Calculations on NVW (space group P4/nmm, No. 129) with DFT (PBEsol) yield a c-axis resistivity scaling figure of merit (ρ0λ) of 48.89 10⁻¹⁶ Ω m².